DFT-HSE06 gives the (100) surface of PtSnS [Pca21] (9.2 Å film) an average nearest-neighbor distance ⟨d_NN⟩ of 2.397 angstrom, a slab thickness d between the centres of the outermost atoms of 7.566 angstrom and a minimum nearest-neighbour distance of 2.317 angstrom. DFT-HSE06 predicts that a neutral Pt vacancy (site 2 of 2) in Pt6PdNi8 [C2/m] (30-atom cell) (remark: doubtful: the cells may be in different spin or electronic states, so their differences needn't come from the stated change) has a D(E) averaged from about 0.4 eV below to about 0.4 eV above E_F of 0.341 states/eV per atom, a degree of spin polarisation around E_F of -30.40 %, a net spin magnetic moment per cell of 21.82 μ_B and a largest local spin magnetic moment μ_spin of 1.340 μ_B. DFT-HSE06 gives the (100) surface of Nb8Co [I4/mmm] (19.2 Å film) (remark: doubtful: the cells may be in different spin or electronic states, so their differences needn't come from the stated change) an E_vac − E_F of 3.64 eV. optB88-vdW predicts that Si substituting for Al in C15 ScAl2 [Fd-3m] (1 in 16) has a D(E) averaged from about 0.4 eV below to about 0.4 eV above E_F of 0.511 states/eV per atom. DFT-HSE06 gives the Pb2CdSSe2(1 1 0) surface [#107] (film thickness 11.9 Å) a surface energy per unit area of 0.11 J/m². HSE12s predicts that the Pb4SnSe2Te3(0 1 0) surface [#44] (film thickness 12.6 Å) has a calculated direct band gap of 1.331 eV. HISS gives the Ag2HgGeSSe3(0 1 0) surface [#8] (film thickness 16.6 Å) an EA of 4.99 eV. rev-vdW-DF2 predicts that a two-dimensional structure of Hf3S4Te2 [#12] (1-layer-thick film) has an energy of cleavage of 0.27 J/m². HSEsol+SOC predicts that the ordered In0.6Al0.4As0.8Sb0.2(0 1 0) surface [#44] (film thickness 6.4 Å) (remark: doubtful: it includes the strain energy of another functional's geometry) has a surface energy per unit area of 0.71 J/m². HSE03+SOC predicts that the (010) surface of Cs2PbZn2S4 [C2/m] (4.0 Å film) (remark: doubtful: it includes the strain energy of another functional's geometry) has a surface energy per unit area of 0.22 J/m². HISS predicts that the (0 0 1) face of elemental silicon (Si) [#12] (H-terminated 12.5 Å slab) has an ionisation energy of 5.01 eV. DFT-r2SCAN predicts that a Rb substitutional on Sr (8-fold site) in monoclinic distrontium silicate (1/8 substitution) has a net spin magnetic moment per cell of 1 μ_B and a largest local spin magnetic moment μ_spin of 0.200 μ_B. DFT-HSE06 predicts that Se substituting for S (site 2 of 3) in a sheet of W2S3Te (4.17% Se) has a thickness d from the bottommost to the topmost atom of 3.493 angstrom, a mean dopant-site bond length (CN = 3) of 2.520 angstrom and a relative variation of the area per atom of 0.276 %. DFT-HSE06 predicts that the (001) surface of Sc5TiIn6 [Immm] (13.3 Å film) (remark: doubtful: it includes the strain energy of another functional's geometry) has a surface energy per unit area of 1.06 J/m². DFT-HSE06 gives Hf2RuPdBi2 [I-42d] an average electron effective mass of 0.22 m0. DFT-PBEsol gives the ordered Mg0.4Cd0.4Zn0.2S(1 0 0) surface [#44] (film thickness 6.0 Å) an ionisation energy of 5.88 eV. rVV10 gives a two-dimensional structure of VSe5 [#63] (2-layer-thick film) an energy of cleavage of 0.36 J/m². LAK predicts that HfScZnAl3 [#160] (remark: doubtful: it includes the strain energy of another functional's geometry) has a ΔH_mix relative to Sc2ZnAl3 (R-3m) and Hf2ZnAl3 (R-3m) of 22.23 meV atom⁻¹. r2SCAN+rVV10 predicts that a Ca substitutional on Mg (site 2 of 2) in Mg2ZrFeRh4 [#123] (1/8 substitution) has a D(E) averaged from about 0.4 eV below to about 0.4 eV above E_F of 0.280 states/eV per atom, a degree of spin polarisation around E_F of -3.69 %, a net spin magnetic moment per cell of 17.3 μ_B and a largest local spin magnetic moment μ_spin of 3.515 μ_B. DFT-r2SCAN gives Ta3Nb2Fe [#65] a magnetic moment per atom of 0.08 Bohr magnetons per atom. vdW-DF-C09 gives a Ta substitutional on Nb (site 3 of 3) in Nb5Ru6Pt [#12] (1/10 substitution) (remark: doubtful: it includes the strain energy of another functional's geometry) a substitutional energy of -0.31 eV. DFT (LDA) predicts that the Ti2GeO6(1 1 0) surface [#15] (film thickness 7.7 Å) (remark: doubtful: it includes the strain energy of another functional's geometry) has a surface energy per unit area of 0.22 J/m². optPBE-vdW gives a Ga substitutional on B in Mg2BeRh5B2 [#127] (1/8 substitution) a substitutional energy of 1.42 eV. PET-OMat-S+D3(BJ) (machine-learned potential) gives InGaS2Se [#8] (remark: without LO-TO splitting) a highest Γ-point phonon frequency of 319 cm^-1. DFT-HSE06 predicts that Ba3SnS4 [Pmm2] has a unit-cell edge length a of 4.423 angstrom, a lattice parameter b of 12.42 angstrom and a length of lattice vector c of 4.557 angstrom. DFT-r2SCAN gives a W substitutional on In (site 1 of 2) in c-diindium trioxide (1/16 substitution) a unit-cell edge length a of 10.17 angstrom and a ΔV/V (per-atom volumes) of 0.322 %. DFT (LDA) gives Hf3Ga3AlTl5 [#22] (remark: doubtful: it includes the strain energy of another functional's geometry) a ΔH_mix relative to HfGaAl2 (I4/mmm) and HfGaTl2 (I4/mmm) of 7.382 meV atom⁻¹. DFT-r2SCAN predicts that a Pt substitutional on Cu (next to 6 Au and 6 Cu) in Au4Cu5 [#139] (1/15 substitution) has a D(E) averaged from about 0.4 eV below to about 0.4 eV above E_F of 0.271 states/eV per atom. OFR2 gives SnGe5Si2 [I-4] a volume of 23.0 Å3/atom. PET-OMat-S (machine-learned potential) gives the Mg4ScSe5(0 0 1) surface [#139] (film thickness 13.7 Å) a surface energy per unit area of 0.28 J/m². DFT-r2SCAN gives the (0 0 1) face of trititanium aluminide (Ti3Al) [#59] (film thickness 10.1 Å) a D(E) averaged from about 0.2 eV below to about 0.2 eV above E_F of 1.103 states/eV per atom. DFT-HSE06 gives the (11-20) surface of RbTlS [P3m1] (8.6 Å film) an average nearest-neighbor distance ⟨d_NN⟩ of 2.873 angstrom, a slab thickness d between the centres of the outermost atoms of 7.145 angstrom and a minimum nearest-neighbour distance of 2.683 angstrom.